compound & symmetry & case & theory & remark & result & measured \\
\hline
AlGaMgO4 & R3m & Si substituting for Al, 1 in 4 & r2SCAN+rVV10 & doubtful: it includes the strain energy of another functional's geometry & energy of substitution 4.10 eV & - \\
Ta2NbCo8Al & C2/m & - & DFT-PBEsol & - & density of states N(E) averaged over approximately E_F ± 0.4 eV 0.693 states/eV per atom; mixing energy relative to Ta3Co8Al and Nb3Co8Al in the C2/m structure 0.653 meV per atom & - \\
Al3BN4 & - & sheet & DFT (LDA) & - & ionisation energy 5.65 eV & - \\
(0001) Hf3 Sc1 surface & No. 194 & 10.1 Å film & PW91 & - & density of states N(E) averaged over approximately E_F ± 0.2 eV 1.317 states/eV per atom & - \\
Br1 Cl1 N2 Ti2 & No. 160 & - & DFT (LDA) & - & formation energy -2.03 eV per atom & - \\
Au3 Li1 Rb2 & No. 164 & - & PET-MAD-S 1.6 (machine-learned potential) & - & VRH shear modulus G 9.65 GPa; VRH-averaged elastic modulus E 25.11 GPa; highest Gamma-point phonon wavenumber of the calculated cell 334.6 cm⁻¹; isotropic Poisson ratio (VRH) 0.301; isotropic aggregate V_P 2.262 km/s; transverse sound velocity v_t of the polycrystalline aggregate 1.207 km/s & - \\
Ta2AsP & Imm2 & - & PET-OMat-S (machine-learned potential) & - & VRH shear modulus G 105.6 GPa; VRH-averaged elastic modulus E 267.4 GPa & - \\
(001) Fe1 Mo1 Si2 surface & No. 4 & 9.4 Å film & DFT-r2SCAN & - & density of states N(E) averaged over approximately E_F ± 0.2 eV 0.565 states/eV per atom; spin polarization near E_F -21.11 %; max. atomic spin moment m_s 2.149 μ_B & - \\
WNi & P4/mmm & (110) surface, 9.4 Å film & DFT-PBEsol & - & surface energy per unit area 3.10 J/m2 & - \\
Cd3 Mg1 & No. 221 & - & DFT-PBE & - & lattice parameter a 4.456 angstrom; calculated density 6.787 g/cm³; average nearest-neighbor distance 3.151 angstrom; minimum interatomic distance 3.151 angstrom & - \\
Mo1 Te4 W1 & No. 51 & ultrathin sheet, 3 layers & revTPSS & - & ionisation energy 4.78 eV & - \\
K4Se3S3 & P1 & - & PET-MAD-S 1.6 (machine-learned potential) & - & formation energy -0.96 eV per atom & - \\
(0001) hcp Cd surface & - & 22.6 Å film & MACE-MPA-0 (machine-learned potential) & - & surface energy per unit area 0.21 J/m2 & Cd (phase not stated): mean surface energy 0.67 J/m² (573 K) \\
(110) rock-salt LiH surface & - & 5.7 Å film & DFT (LDA) & - & calculated minimum direct band gap 3.056 eV & - \\
low-temperature covellite (CuS) & - & (001) surface, 21.9 Å film & DFT-PBE & - & surface energy per unit area 0.56 J/m2 & - \\
(311) Ru surface & No. 225 & 11.5 Å film & PET-MAD-S 1.6 (machine-learned potential) & - & surface energy per unit area 3.00 J/m2 & - \\
Hf1 Si1 & - & (100) slab, about 14 Å thick, with Pd for the outermost Hf & DFT-PBE & - & density of states N(E) averaged over approximately E_F ± 0.2 eV 0.407 states/eV per atom & - \\
Br1 Cl1 N2 Zr2 & No. 160 & - & SevenNet-l3i5+D3(BJ) (machine-learned potential) & without LO-TO splitting & highest optical phonon frequency at Γ 642 cm⁻¹ & - \\
C1 Si7 & No. 146 & silicon-site arsenic (site 3 of 3), 1 in 28 & WC & doubtful: it includes the strain energy of another functional's geometry & energy of substitution 0.39 eV & - \\
S1 Se3 W2 & No. 31 & selenium-site antimony (site 1 of 3), 16.7% Sb & DFT-PBEsol & - & calculated widest gap in the density of states around E_F 0.442 eV; calculated energy gap between occupied and unoccupied states 0.000 eV & - \\
Hf3 S4 Si4 Zr1 & No. 107 & - & DFT-PBE & - & calculated density 7.114 g/cm³; average nearest-neighbor distance 2.603 angstrom; lattice parameter a 4.993 angstrom; lattice parameter c 16.24 angstrom; average distance d_avg from Zr to the 9 nearest atoms 2.748 angstrom; average distance d_avg from Hf to the 9 nearest atoms 2.742 angstrom & - \\
Co1 Ni1 Si4 & No. 123 & neutral antisite silicon on the cobalt sublattice, under -1% of biaxial strain in the (001) plane, 24-atom cell & DFT-PBEsol & - & mean radial shift ⟨Δr⟩ of the defect's first neighbours (negative if inward) 0.115 angstrom; maximum displacement of a host atom from its unrelaxed position 0.115 angstrom & - \\
(100) Au1 Pd1 surface & No. 129 & 7.2 Å film & revPBE & - & density of states N(E) averaged over approximately E_F ± 0.2 eV 0.960 states/eV per atom & - \\
zinc-blende GaBi & No. 216 & - & revPBE+D3(BJ) & - & density of states N(E) averaged over approximately E_F ± 0.2 eV 0.091 states/eV per atom & - \\